First-principles data

crystal	system	method	remark	Φ_bare [eV]
clean Cu(100) single-crystal surface	ordered monolayer of the thiol C12H26S (R-SH → RS* + ½ H2, R = dodecyl), 3.94 molecules per nm², 1 per cell	BEEF-vdW on rev-vdW-DF2 geometries	not checked against measurements	4.73